r2SCAN+rVV10 predicts that a free-standing wurtzite (P6_3mc) GaN(10-10) slab with 6 cation layers (2×1 cell, with 2 HF taken up on each face per 33 Å² cell) (remark: not checked against measurements) has a surface relaxation of the metal-layer spacing d_1,2 compared with the bulk crystal (first layer outermost, mean of both surfaces) of 0.1 %, a surface relaxation of the metal-layer spacing d_2,3 compared with the bulk crystal (first layer outermost, mean of both surfaces) of -0.1 % and a surface relaxation of the metal-layer spacing d_3,4 compared with the bulk crystal (first layer outermost, mean of both surfaces) of -0.1 %. r2SCAN+rVV10 gives an unsupported 8-cation-layer Hf0.5Zr0.5O2 (112) slab cleaved from the tetragonal P42/nmc phase (indexed on a 3.6 × 3.6 × 5.2 Å cell, Hf and Zr in alternate planes, at -1.5% biaxial strain, bare) (remark: this method missed its lab check) a percentage change from bulk in the separation of cation layers 1 and 2 (labelled from the surface whose vacuum level is higher) of -15.1 %, a percentage change from bulk in the separation of cation layers 2 and 3 (labelled from the surface whose vacuum level is higher) of 6.8 %, a percentage change from bulk in the separation of cation layers 3 and 4 (labelled from the surface whose vacuum level is higher) of 0.4 %, a percentage change from bulk in the separation of cation layers 4 and 5 (labelled from the surface whose vacuum level is higher) of -1.7 %, a percentage change from bulk in the separation of cation layers 5 and 6 (labelled from the surface whose vacuum level is higher) of 1.3 % and a percentage change from bulk in the separation of cation layers 6 and 7 (labelled from the surface whose vacuum level is higher) of 6.1 %. r2SCAN+rVV10 gives a freestanding anatase (I41/amd) TiO2 (101) slab with 3 cation layers (bare) (remark: this method missed its lab check) a surface relaxation of the metal-layer spacing d_1,2 compared with the bulk crystal (first layer outermost, mean of both surfaces) of -0.2 %. r2SCAN+rVV10 predicts that an isolated slab with 2 metal-atom layers built from bulk ferroelectric Pca21 HfO2 in the (111) orientation (polar axis c, with 4 H2O taken up on each face and 1 × (H⁺ taken off on the positive face and H⁺ added on the negative face) per 45 Å² cell) (remark: not checked against measurements) has a (d_1,2 − d_bulk)/d_bulk for cation planes numbered from the +P face of -0.2 %. r2SCAN+rVV10 gives a substrate-free ZrO2 film 6 cation layers thick, cut parallel to the (100) plane of the non-polar Pbcn crystal (indexed on a 5.0 × 5.6 × 5.2 Å cell, at +1.5% biaxial strain, bare) (remark: this method missed its lab check; the Pbcn crystal isn't quite a minimum) a surface relaxation of the metal-layer spacing d_1,2 compared with the bulk crystal (first layer outermost, mean of both surfaces) of -1.2 %, a surface relaxation of the metal-layer spacing d_2,3 compared with the bulk crystal (first layer outermost, mean of both surfaces) of 0.5 % and a surface relaxation of the metal-layer spacing d_3,4 compared with the bulk crystal (first layer outermost, mean of both surfaces) of -0.2 %. r2SCAN+rVV10 predicts that a (100)-cut slab of θ-Al2O3 (C2/m) with 6 cationic layers and vacuum on both sides (indexed on a 11.8 × 2.9 × 5.6 Å cell, at +2% biaxial strain, bare) (remark: this method missed its lab check) has a surface relaxation of the metal-layer spacing d_1,2 compared with the bulk crystal (first layer outermost, mean of both surfaces) of -0.1 %, a surface relaxation of the metal-layer spacing d_2,3 compared with the bulk crystal (first layer outermost, mean of both surfaces) of -1.1 % and a surface relaxation of the metal-layer spacing d_3,4 compared with the bulk crystal (first layer outermost, mean of both surfaces) of 0.0 %. r2SCAN+rVV10 gives a free-standing (11-20) film of 10 cation layers cut from wurtzite (P63mc) AlN (with 3 H2O taken up on each face per 27 Å² cell) (remark: not checked against measurements) a surface relaxation of the metal-layer spacing d_1,2 compared with the bulk crystal (first layer outermost, mean of both surfaces) of 52.8 %, a surface relaxation of the metal-layer spacing d_2,3 compared with the bulk crystal (first layer outermost, mean of both surfaces) of 2.1 %, a surface relaxation of the metal-layer spacing d_3,4 compared with the bulk crystal (first layer outermost, mean of both surfaces) of -1.1 %, a surface relaxation of the metal-layer spacing d_4,5 compared with the bulk crystal (first layer outermost, mean of both surfaces) of 0.4 % and a surface relaxation of the metal-layer spacing d_5,6 compared with the bulk crystal (first layer outermost, mean of both surfaces) of -0.4 %. r2SCAN+rVV10 predicts that a free-standing (110) film of 12 cation layers cut from rock salt (Fm-3m) MgO (bare) (remark: this method missed its lab check) has a surface relaxation of the metal-layer spacing d_1,2 compared with the bulk crystal (first layer outermost, mean of both surfaces) of -13.3 %, a surface relaxation of the metal-layer spacing d_2,3 compared with the bulk crystal (first layer outermost, mean of both surfaces) of 6.4 %, a surface relaxation of the metal-layer spacing d_3,4 compared with the bulk crystal (first layer outermost, mean of both surfaces) of -2.3 %, a surface relaxation of the metal-layer spacing d_4,5 compared with the bulk crystal (first layer outermost, mean of both surfaces) of 1.0 %, a surface relaxation of the metal-layer spacing d_5,6 compared with the bulk crystal (first layer outermost, mean of both surfaces) of -0.4 % and a surface relaxation of the metal-layer spacing d_6,7 compared with the bulk crystal (first layer outermost, mean of both surfaces) of 0.3 %. r2SCAN+rVV10 predicts that a free-standing wurtzite (P6_3mc) ZnO(10-10) slab with 6 cation layers (2×1 cell, bare) (remark: this method missed its lab check) has a surface relaxation of the metal-layer spacing d_1,2 compared with the bulk crystal (first layer outermost, mean of both surfaces) of -3.4 %, a surface relaxation of the metal-layer spacing d_2,3 compared with the bulk crystal (first layer outermost, mean of both surfaces) of -0.5 % and a surface relaxation of the metal-layer spacing d_3,4 compared with the bulk crystal (first layer outermost, mean of both surfaces) of -0.2 %. r2SCAN+rVV10 gives a freestanding (110)-oriented cubic fluorite CeO2 (Fm-3m) film 7 cation layers thick (bare) (remark: this method missed its lab check) a surface relaxation of the metal-layer spacing d_1,2 compared with the bulk crystal (first layer outermost, mean of both surfaces) of -13.1 %, a surface relaxation of the metal-layer spacing d_2,3 compared with the bulk crystal (first layer outermost, mean of both surfaces) of 6.2 % and a surface relaxation of the metal-layer spacing d_3,4 compared with the bulk crystal (first layer outermost, mean of both surfaces) of -1.4 %.